First-principles data

the aqueous half-reaction [VOF2(H2O)3]⁺ + H⁺ + e⁻ ⇌ [VF2(OH)(H2O)3]⁺ was studied in ωB97M-V/C-PCM//B3LYP-D4 with no outer waters (remark: the same calculation in ωB97M-V/SMD missed its lab check), where its standard reduction potential vs SHE equals 1.25 V.
the aqueous half-reaction [CuF2(H2O)4] + e⁻ ⇌ [CuF2]⁻ + 4 H2O was studied in LC-ωPBE-D3(BJ)/SMD//B3LYP-D4 with no outer waters and a literature proton hydration energy (remark: the same calculation in ωB97M-V/SMD missed its lab check; the method's mean absolute error on like measurements is 0.44 V), where its standard reduction potential vs SHE equals 0.57 V.
Within ωB97M-V/SMD//B3LYP-D4 with 12 explicit outer waters, the aqueous half-reaction [Cu(OH)2(H2O)3] + H⁺ + e⁻ ⇌ [Cu(OH)(H2O)] + 3 H2O (remark: the method's mean absolute error on like measurements is 0.19 V) is found to have a standard reduction potential vs SHE of 0.56 V.
the aqueous half-reaction [VOF4(OH)]²⁻ + H⁺ + e⁻ ⇌ [VOF4(H2O)]²⁻ was studied in r²SCAN-D4/SMD//B3LYP-D4 with 12 explicit outer waters (remark: the method's mean absolute error on like measurements is 0.30 V), where its standard reduction potential vs SHE equals 0.85 V.
Within DLPNO-CCSD(T)/CBS//B3LYP-D4 plus ωB97M-V/SMD solvation with no outer waters, the aqueous half-reaction [SnCl2(OH)2(H2O)2] + 2 H⁺ + 2 e⁻ ⇌ [SnCl2(H2O)2] + 2 H2O (remark: the same calculation in ωB97M-V/SMD missed its lab check; the method's mean absolute error on like measurements is 0.29 V) is found to have a standard reduction potential vs SHE of 0.41 V.
Within r²SCAN-D4/SMD//B3LYP-D4 with 12 explicit outer waters, the aqueous half-reaction [Sn(H2PO4)(OH)3(H2O)2] + 2 e⁻ ⇌ [Sn(HPO4)(OH)2]²⁻ + 3 H2O (ligand, in any protonation state: phosphate) (remark: the method's mean absolute error on like measurements is 0.30 V) is found to have a standard reduction potential vs SHE of -0.13 V.
the aqueous half-reaction [Fe(C2H7NO)(H2O)5]³⁺ + e⁻ ⇌ [Fe(C2H7NO)(H2O)4]²⁺ + H2O (ligand, in any protonation state: ethanolamine) was studied in ωB97M-V/SMD//B3LYP-D4 with no outer waters and a literature proton hydration energy (remark: this method missed its lab check; the method's mean absolute error on like measurements is 0.49 V), where its standard reduction potential vs SHE equals 1.55 V.
Within ωB97M-V/SMD//B3LYP-D4 with no outer waters, the aqueous half-reaction [MoF(OH)3(H2O)2] + H⁺ + e⁻ ⇌ [MoF(OH)2(H2O)3] (remark: this method missed its lab check; the method's mean absolute error on like measurements is 0.49 V) is found to have a standard reduction potential vs SHE of -0.26 V.
the aqueous half-reaction [Co(NH3)3(H2O)3]³⁺ + e⁻ ⇌ [Co(NH3)3(H2O)3]²⁺ was studied in PBE0-D3(BJ)/SMD//B3LYP-D4 with no outer waters and a literature proton hydration energy (remark: the same calculation in ωB97M-V/SMD missed its lab check; the method's mean absolute error on like measurements is 0.38 V; a species may have a lower form), where its standard reduction potential vs SHE equals 1.56 V.
the aqueous half-reaction [Pd(OH)4(H2O)2] + 2 H⁺ + 2 e⁻ ⇌ [Pd(OH)2(H2O)2] + 2 H2O was studied in ωB97M-V/SMD//B3LYP-D4 with 12 explicit outer waters (remark: the method's mean absolute error on like measurements is 0.19 V), where its standard reduction potential vs SHE equals 1.59 V.
the aqueous half-reaction [Cu(C3H6NO2)(H2O)3]⁺ + e⁻ ⇌ [Cu(C3H6NO2)(H2O)] + 2 H2O (ligand, in any protonation state: L-alaninate) was studied in ωB97M-V/SMD//B3LYP-D4 with 12 explicit outer waters (remark: the method's mean absolute error on like measurements is 0.19 V), where its standard reduction potential vs SHE equals -0.11 V.
the aqueous half-reaction [FeCl4]⁻ + e⁻ ⇌ [FeCl4]²⁻ was studied in ωB97M-V/C-PCM//B3LYP-D4 with no outer waters and a literature proton hydration energy (remark: the same calculation in ωB97M-V/SMD missed its lab check), where its standard reduction potential vs SHE equals 0.95 V.
Within PBE0-D3(BJ)/SMD//B3LYP-D4 with no outer waters and a literature proton hydration energy, the aqueous half-reaction [RuOF4(H2O)] + 2 e⁻ ⇌ [RuF4(OH)2]²⁻ (remark: the same calculation in ωB97M-V/SMD missed its lab check; the method's mean absolute error on like measurements is 0.38 V) is found to have a standard reduction potential vs SHE of 1.61 V.
the aqueous half-reaction [RuF2(OH)3(H2O)]⁻ + H⁺ + e⁻ ⇌ [RuF2(OH)2(H2O)2]⁻ was studied in ωB97M-V/SMD//B3LYP-D4 with no outer waters (remark: this method missed its lab check; the method's mean absolute error on like measurements is 0.49 V), where its standard reduction potential vs SHE equals 0.48 V.
Within PBE0-D3(BJ)/SMD//B3LYP-D4 with 12 explicit outer waters, the aqueous half-reaction [Te(OH)6] + 2 e⁻ ⇌ [TeO2(OH)2]²⁻ + 2 H2O (remark: the method's mean absolute error on like measurements is 0.19 V) is found to have a standard reduction potential vs SHE of 0.51 V.
Within r²SCAN-D4/SMD//B3LYP-D4 with no outer waters and a literature proton hydration energy, the aqueous half-reaction [Sn(OH)2(H2O)4]²⁺ + 2 e⁻ ⇌ [Sn(OH)2(H2O)] + 3 H2O (remark: the same calculation in ωB97M-V/SMD missed its lab check; the method's mean absolute error on like measurements is 0.26 V) is found to have a standard reduction potential vs SHE of 0.38 V.
Within LC-ωPBE-D3(BJ)/SMD//B3LYP-D4 with no outer waters, the aqueous half-reaction [SnF2(OH)4]²⁻ + 2 H⁺ + 2 e⁻ ⇌ [SnF2(OH)2]²⁻ + 2 H2O (remark: the same calculation in ωB97M-V/SMD missed its lab check; the method's mean absolute error on like measurements is 0.44 V) is found to have a standard reduction potential vs SHE of -0.17 V.
the aqueous half-reaction [Cu(CN)(H2O)4]⁺ + e⁻ ⇌ [Cu(CN)(H2O)3] + H2O (ligand, in any protonation state: cyanide) was studied in PBE0-D3(BJ)/SMD//B3LYP-D4 with 12 explicit outer waters (remark: the method's mean absolute error on like measurements is 0.19 V), where its standard reduction potential vs SHE equals 0.44 V.
the aqueous half-reaction [Fe(OH)(H2O)5]²⁺ + H⁺ + e⁻ ⇌ [Fe(H2O)6]²⁺ was studied in LC-ωPBE-D3(BJ)/SMD//B3LYP-D4 with no outer waters (remark: the same calculation in ωB97M-V/SMD missed its lab check; the method's mean absolute error on like measurements is 0.44 V), where its standard reduction potential vs SHE equals 1.55 V.
the aqueous half-reaction [MoO2Cl2(OH)]²⁻ + H2O + H⁺ + e⁻ ⇌ [MoCl2(OH)4]²⁻ was studied in r²SCAN-D4/SMD//B3LYP-D4 with 12 explicit outer waters (remark: the method's mean absolute error on like measurements is 0.30 V), where its standard reduction potential vs SHE equals -0.22 V.
the aqueous half-reaction [MoCl(OH)4(H2O)]⁻ + H⁺ + e⁻ ⇌ [MoCl(OH)3(H2O)2]⁻ was studied in LC-ωPBE-D3(BJ)/SMD//B3LYP-D4 with no outer waters (remark: the same calculation in ωB97M-V/SMD missed its lab check; the method's mean absolute error on like measurements is 0.44 V; a structure keeps a stray imaginary mode), where its standard reduction potential vs SHE equals -0.40 V.
Within r²SCAN-D4/SMD//B3LYP-D4 with 12 explicit outer waters, the aqueous half-reaction [VF(H2O)5]²⁺ + e⁻ ⇌ [VF(H2O)5]⁺ (remark: the method's mean absolute error on like measurements is 0.30 V) is found to have a standard reduction potential vs SHE of -0.48 V.
the aqueous half-reaction [Ir(NH3)(H2O)5]⁴⁺ + e⁻ ⇌ [Ir(NH3)(H2O)5]³⁺ was studied in r²SCAN-D4/SMD//B3LYP-D4 with 12 explicit outer waters (remark: the method's mean absolute error on like measurements is 0.30 V), where its standard reduction potential vs SHE equals 1.26 V.
the aqueous half-reaction [RuF4(H2O)2]⁻ + e⁻ ⇌ [RuF4(H2O)2]²⁻ was studied in r²SCAN-D4/SMD//B3LYP-D4 with no outer waters and a literature proton hydration energy (remark: the same calculation in ωB97M-V/SMD missed its lab check; the method's mean absolute error on like measurements is 0.26 V), where its standard reduction potential vs SHE equals -1.78 V.
the aqueous half-reaction [Ce(OH)(H2O)7]³⁺ + e⁻ ⇌ [Ce(OH)(H2O)7]²⁺ was studied in ωB97M-V/C-PCM//B3LYP-D4 with no outer waters and a literature proton hydration energy (remark: the same calculation in ωB97M-V/SMD missed its lab check), where its standard reduction potential vs SHE equals 2.32 V.
the aqueous half-reaction [Mn(NH3)4(H2O)2]³⁺ + e⁻ ⇌ [Mn(NH3)4(H2O)2]²⁺ was studied in ωB97M-V/SMD//B3LYP-D4 with 12 explicit outer waters (remark: the method's mean absolute error on like measurements is 0.19 V), where its standard reduction potential vs SHE equals 1.01 V.
the aqueous [Ti(OH)3(H2O)3]⁺/[Ti(OH)3(H2O)3] redox couple was studied in PBE0-D3(BJ)/SMD//B3LYP-D4 with no outer waters and a literature proton hydration energy (remark: the same calculation in ωB97M-V/SMD missed its lab check; the method's mean absolute error on like measurements is 0.38 V), where its standard reduction potential vs SHE equals -0.80 V.
the aqueous [Co(C3H2O4)(H2O)4]⁺/[Co(C3H2O4)(H2O)4] redox couple (ligand, in any protonation state: malonate) was studied in ωB97M-V/SMD//B3LYP-D4 with no outer waters and a literature proton hydration energy (remark: this method missed its lab check; the method's mean absolute error on like measurements is 0.49 V), where its standard reduction potential vs SHE equals 1.86 V.
the aqueous half-reaction [FeF2(H2O)4]⁺ + e⁻ ⇌ [FeF2(H2O)4] was studied in ωB97M-V/C-PCM//B3LYP-D4 with no outer waters and a literature proton hydration energy (remark: the same calculation in ωB97M-V/SMD missed its lab check), where its standard reduction potential vs SHE equals 1.00 V.
the aqueous half-reaction [Au(C2O4)(OH)(H2O)] + 2 e⁻ ⇌ [Au(C2O4)(OH)]²⁻ + H2O (ligand, in any protonation state: oxalate) was studied in ωB97M-V/SMD//B3LYP-D4 with no outer waters and a literature proton hydration energy (remark: this method missed its lab check; the method's mean absolute error on like measurements is 0.49 V), where its standard reduction potential vs SHE equals 1.12 V.
Within ωB97M-V/SMD//B3LYP-D4 with no outer waters, the aqueous half-reaction [VOF3(HF)(H2O)] + H⁺ + e⁻ ⇌ [VF4(H2O)2] (remark: this method missed its lab check; the method's mean absolute error on like measurements is 0.49 V) is found to have a standard reduction potential vs SHE of 1.40 V.
Within ωB97M-V/SMD//B3LYP-D4 with 12 explicit outer waters, the aqueous half-reaction [SnF2(OH)2(H2O)2] + 2 H⁺ + 2 e⁻ ⇌ [SnF2(H2O)] + 3 H2O (remark: the method's mean absolute error on like measurements is 0.19 V) is found to have a standard reduction potential vs SHE of 0.14 V.